Calculations on the Cd–F complex (Cd(Ga)–F(N)) in GaN (gallium nitride) (net charge +1 e) with r²SCAN (remark: such values missed their lab check) yield a mean N 1s BE shift vs. defect-free bulk in the initial-state approximation (2 atoms 2.7 Å from the defect centre, lower-valued of 2 groups at this distance) of -0.15 eV, a N 1s BE shift vs. defect-free bulk in the initial-state approximation (single atom 2.7 Å from the defect centre, higher-valued of 2 environments at this distance) of -0.07 eV, a N 1s EB(defective) − EB(pristine) in the initial-state picture for an atom 3.0 Å from the defect centre of 0.66 eV, an initial-state N 1s core-level shift (CLS) in binding energy vs. pristine bulk, mean over 4 atoms 3.3 Å from the defect centre of 0.65 eV, an initial-state N 1s core-level shift (CLS) in binding energy vs. pristine bulk, mean over 2 atoms 3.8 Å from the defect centre of 0.63 eV and an initial-state N 1s core-level shift (CLS) in binding energy vs. pristine bulk, mean over 2 atoms 4.0 Å from the defect centre of 0.59 eV.